First-principles data

r²SCAN predicts that 4H-SiC (space group P63mc) (remark: doubtful: it includes the strain energy of another functional's geometry) has an energy relative to the P3m1 structure of -0.79 meV/atom. r²SCAN gives wurtzite Si0.5Ge0.5 (space group No. 186) an energy relative to the P3m1 structure of 4.80 meV/atom.